DFT results

Compound, Symmetry, Case, Method, Remark, Result
a-InGaO (In:Ga = 3:1), -, "O atom (neighbours Ga at 1.78 Å (which has 4 O), In at 2.15 Å (6 O), In at 2.15 Å (5 O); 3.81 Å from the defect) at interstitial H (charge -1; as H on metal; nearest metals In at 1.8 Å, In at 1.9 Å, Ga at 3.1 Å, In at 3.2 Å and In at 3.4 Å)", r²SCAN ΔSCF, "not checked against measurements; a learned potential made the glass; usually not the lowest form at this charge; includes a lasting rearrangement of the glass; without the cell's charged background, about 0.2 eV higher per unit of positive charge", O 1s BE shift vs. mean O BE of the defect-free film -0.06 eV
amorphous In-Ga-Zn-O (In:Ga:Zn = 2:1:1), -, "O atom (neighbours Ga at 1.94 Å (which has 5 O), Zn at 2.04 Å (4 O), Zn at 2.13 Å (4 O), In at 2.16 Å (4 O); 2.65 Å from the defect) at an O vacancy (charge 0; the missing O was bonded to 3 In and 1 Zn; nearest metals In at 1.8 Å, In at 2.0 Å, Zn at 2.1 Å, In at 2.6 Å and Ga at 3.3 Å)", r²SCAN ΔSCF, not checked against measurements; a learned potential made the glass, O 1s BE shift vs. mean O BE of the defect-free film 0.26 eV
amorphous Al2O3 film on amorphous InGaZnO4, -, O atom (bonded to 2 Ga at 1.88 to 1.98 Å and 1 Zn at 1.97 Å; 2.9 Å from the defect's centre; 2.6 Å into the amorphous InGaZnO4 from the interface) at a Ga vacancy with added 2 H (charge -1; 2.0 Å into the amorphous InGaZnO4 from the interface) in a stack, HSE06 ΔSCF, atoms' shifts narrowly missed their lab check; one small model of the interface; includes a wider rearrangement of the stack; a lower structure may be missing, O 1s chemical shift relative to the same atom in the absence of the defect -0.43 eV
hafnium zirconium oxide (HfZrO4), "Pc, monoclinic", "substitutional N on the O site next to a missing O atom (N_O–v_O), polar orthorhombic phase, Hf and Zr in alternate (001) planes, charge -1, on the O site with 2 Hf at 2.12 to 2.24 Å and 2 Zr at 2.15 to 2.26 Å and the O site with 2 Hf at 2.13 to 2.25 Å and 2 Zr at 2.13 to 2.26 Å, atom: O with 2 Zr at 2.10 to 2.15 Å and 1 Hf at 2.12 Å, 4.3 Å from the defect", HSE06 ΔSCF on r²SCAN geometries, such values missed their lab check, ΔEB(O 1s) relative to the same site in the perfect lattice -0.31 eV; O 1s core-level shift with respect to the site-averaged pristine bulk value -0.55 eV
interface model of monoclinic HfO2(001) on a-SiO2, -, O atom (bonded to 2 Hf at 1.92 to 1.93 Å with an angle of 139°; 2.3 Å from the defect's centre; 0.3 Å into the monoclinic HfO2 from the interface) at interstitial H (charge -1; 1.2 Å into the monoclinic HfO2 from the interface) in a stack, PBEsol ΔSCF on HSE06 geometries, atoms' shifts narrowly missed their lab check; one small model of the interface, "O 1s chemical shift relative to the same atom in the absence of the defect -0.41 eV; O 1s core-level shift in the initial-state approximation, with respect to the same atom in the absence of the defect -0.38 eV; final-state (screening) contribution to the O 1s binding energy shift relative to the same atom in the defect-free structure -0.03 eV"
amorphous Al2O3 with 7.2 OH per nm², -, "O atom (bonded to H and C, and to Al of the surface) of intact adsorbed iPrOH, coverage 0.90 per nm²", r²SCAN ΔSCF on r²SCAN+rVV10 geometries, "not checked against measurements; one small patch, and a learned potential made the glass; the surface is metastable, as it has a lower form", core-level O 1s binding-energy shift (relative to O bonded to H and C in gaseous iPrOH) 0.96 eV; initial-state part of the O 1s shift (relative to O bonded to H and C in gaseous iPrOH) 2.17 eV; final-state (screening) part of the O 1s shift (relative to O bonded to H and C in gaseous iPrOH) -1.21 eV
amorphous In-Ga-Zn-O (In:Ga:Zn = 1:3:2), -, "O atom (neighbours Ga at 1.86 Å (which has 4 O), Ga at 1.88 Å (4 O), Ga at 1.89 Å (4 O)), undefected host, quenched structure no. 4", r²SCAN ΔSCF, not checked against measurements; a learned potential made the glass, O 1s BE shift vs. mean O BE of the defect-free film 0.94 eV
amorphous InGaZnO4, -, "O atom (neighbours Ga at 1.89 Å (which has 5 O), Zn at 2.11 Å (5 O), In at 2.14 Å (5 O), In at 2.29 Å (5 O); 2.58 Å from the defect) at an O vacancy holding one H (charge +1; as H on metal; the missing O was bonded to 3 In and 1 Zn; nearest metals Zn at 1.8 Å, In at 2.2 Å, In at 2.3 Å, In at 2.5 Å and Zn at 3.0 Å)", LAK ΔSCF on r²SCAN geometries, "not checked against measurements; a learned potential made the glass; without the cell's charged background, about 0.2 eV higher per unit of positive charge", O 1s BE shift vs. mean O BE of the defect-free film 0.25 eV
(001)Si/SiO2 structure (model no. 3), -, O atom (bonded to 2 Si at 1.62 to 1.65 Å with an angle of 149°; 1.6 Å from the defect's centre; 0.3 Å into the Si from the interface) at a regular Si-Si bond with added 2 F (charge 0; 0.6 Å into the Si from the interface) in a stack, r²SCAN ΔSCF on HSE06 geometries, atoms' shifts narrowly missed their lab check; one small model of the interface; atoms move off their sites; includes this model's interface dipole, O 1s XPS peak shift toward higher binding energy from the average position inside the amorphous SiO2 before the defect is introduced -0.77 eV
α-cristobalite SiO2(101) slab terminated by 2.4 Me3SiO and 2.4 OH groups per nm² of surface, -, "O atom (in C2HF3O2; bonded to H and C) of reacted CF3COOH (turned into C3H4F3O2 (with CH3 from the slab, on Si)), coverage 0.61 × 10¹⁴ cm⁻²", r²SCAN ΔSCF on r²SCAN+rVV10 geometries, not checked against measurements; one of several forms of this termination; other products may be lower, BE(O 1s) − BE(O 1s of O bonded to H and C in gaseous CF3COOH) -2.95 eV; initial-state part of the O 1s shift (relative to O bonded to H and C in gaseous CF3COOH) -1.93 eV; final-state (screening) part of the O 1s shift (relative to O bonded to H and C in gaseous CF3COOH) -1.02 eV
wurtzite ZnO, -, "substitutional In on the Zn site next to a missing Zn atom (In_Zn–v_Zn), charge -1, atom: O with 2 Zn at 1.91 Å and 1 In at 1.99 Å, 2.0 Å from the defect", PBEsol ΔSCF on r²SCAN geometries, such values missed their lab check, O 1s XPS chemical shift relative to the defect-free host -0.92 eV
amorphous HfO2 between TiN(001) electrodes with 5.2 more O per nm², -, O atom (bonded to 1 Ti at 1.89 Å and 2 Hf at 2.06 to 2.26 Å; 1.9 Å into the amorphous HfO2 from the electrode's outer plane) in a stack, r²SCAN ΔSCF, "atoms' shifts narrowly missed their lab check; one small model of the interface; the stack has a lower, rebuilt form; the shift's zero is unsure by a few tenths of an eV", O 1s XPS chemical shift referenced to the average binding energy of amorphous HfO2 sites 3 to 5.5 Å from the metal 0.05 eV